Compound, Symmetry, Case, Functional, Cell volume per atom [Å³ per atom]
Ga3As2Sb, Imm2, biaxially strained by -3% in the (100) plane, revPBE+D3(BJ), 24.0
NiCuAl, F-43m, -, LDA, 13.4
HfTaCSi, R3m, -, r²SCAN, 14.7
SrPbTi2O6, P4/mmm, biaxially strained by -1% in the (001) plane, r²SCAN, 12.0